Simulation summary

Na2ReI6 (P-31m)
functional: rVV10
remark: not the ground state
elastic constant C44: 2.53 GPa
highest zone-centre vibration of the computed cell: 164.2 cm⁻¹
largest spin moment on one atom: 2.196 μB
Poisson's ratio (Hill average): 0.330